Simulation summary

## cubic C (Fd-3m, #227), substitutional Cd atom (Cd(C)), charge +1, spin 3/2, about Td symmetry, nucleus: C with 4 C at 1.52 to 1.55 Å, 2.27 Å from the atom with the most spin, mean of 12 alike
hybrid DFT (HSE06) results
¹³C isotropic hyperfine parameter a_iso: 10.2 MHz
dipolar ¹³C hyperfine coupling constant T (A∥ = a_iso + 2T): 1.80 MHz
atomic spin population (Voronoi partitioning): 0.039 electrons
local s-channel spin population (PAW-sphere projection): 0.005 electrons
Np↑ − Np↓ in the atom's PAW sphere: 0.025 electrons

## 4H-SiC (P6_3mc, #186), B–Be defect pair (B(C)–Be(Si)), 4H polytype, charge 0, spin 1/2, on the hexagonal site of Si and the quasi-cubic site of C, about Cs symmetry, nucleus: C with 4 Si at 1.87 to 1.90 Å, 3.12 Å from the atom with the most spin, mean of 2 alike
DD-PBE0 on HSE06 geometries results
remark: this charge is never the stable one; probably depends on the cell's size
¹³C isotropic hyperfine parameter a_iso: 2.66 MHz
dipolar ¹³C hyperfine coupling constant T (A∥ = a_iso + 2T): 4.32 MHz
atomic spin population (Voronoi partitioning): 0.038 electrons